formula; space group; method; result
wolframite-type ScTaO4; P2/c; r2SCAN, quasi-harmonic to first order; "direction-averaged linear expansion coefficient αL(300 K) computed with the r2SCAN functional 4.0 ppm/K; mean αL (r²SCAN, 300–1000 K) 5.2 ppm/K; r2SCAN Grüneisen parameter γ at 300 K 0.84; r2SCAN thermal pressure coefficient at 300 K 2.23 MPa/K"
Zr5Sn3N; P63/mcm; r2SCAN, quasi-harmonic to first order; "direction-averaged linear expansion coefficient αL(300 K) computed with the r2SCAN functional 9.5 ppm/K; mean αL (r²SCAN, 300–1000 K) 10.1 ppm/K; r2SCAN Grüneisen parameter γ at 300 K 1.82; r2SCAN thermal pressure coefficient at 300 K 3.56 MPa/K"
La6O12U; R-3; r2SCAN, quasi-harmonic to first order; "direction-averaged linear expansion coefficient αL(300 K) computed with the r2SCAN functional 8.9 ppm/K; mean αL (r²SCAN, 300–1000 K) 9.8 ppm/K; r2SCAN Grüneisen parameter γ at 300 K 1.59; r2SCAN thermal pressure coefficient at 300 K 3.33 MPa/K"
GaMgY; P-62m; r2SCAN, quasi-harmonic to first order; "direction-averaged linear expansion coefficient αL(300 K) computed with the r2SCAN functional 13.1 ppm/K; mean αL (r²SCAN, 300–1000 K) 13.8 ppm/K; r2SCAN Grüneisen parameter γ at 300 K 1.43; r2SCAN thermal pressure coefficient at 300 K 2.49 MPa/K"
BGaMgO4; Pnma; r2SCAN, quasi-harmonic to first order; "direction-averaged linear expansion coefficient αL(300 K) computed with the r2SCAN functional 8.8 ppm/K; mean αL (r²SCAN, 300–1000 K) 10.6 ppm/K; r2SCAN Grüneisen parameter γ at 300 K 1.43; r2SCAN thermal pressure coefficient at 300 K 4.09 MPa/K; r2SCAN lattice thermal expansion coefficient (1/a)(da/dT) at 300 K 9.4 ppm/K; axial thermal expansivity along b at T = 300 K from r²SCAN 14.0 ppm/K"
Ge2Pt; Pnnm; r2SCAN, quasi-harmonic to first order; "direction-averaged linear expansion coefficient αL(300 K) computed with the r2SCAN functional 14.7 ppm/K; r2SCAN Grüneisen parameter γ at 300 K 2.11; r2SCAN thermal pressure coefficient at 300 K 4.71 MPa/K; r2SCAN lattice thermal expansion coefficient (1/a)(da/dT) at 300 K -3.2 ppm/K; axial thermal expansivity along b at T = 300 K from r²SCAN -1.3 ppm/K; thermal expansion coefficient along the c axis at 300 K calculated with r2SCAN 48.6 ppm/K"
Zr2Ru5SiB2; P4/mbm; r2SCAN, quasi-harmonic to first order; "direction-averaged linear expansion coefficient αL(300 K) computed with the r2SCAN functional 7.1 ppm/K; mean αL (r²SCAN, 300–1000 K) 7.9 ppm/K; r2SCAN Grüneisen parameter γ at 300 K 1.97; r2SCAN thermal pressure coefficient at 300 K 5.43 MPa/K"
Ga2ZnZr; P4/mmm; r2SCAN, quasi-harmonic to first order; "direction-averaged linear expansion coefficient αL(300 K) computed with the r2SCAN functional 12.8 ppm/K; mean αL (r²SCAN, 300–1000 K) 13.3 ppm/K; r2SCAN Grüneisen parameter γ at 300 K 1.75; r2SCAN thermal pressure coefficient at 300 K 4.19 MPa/K"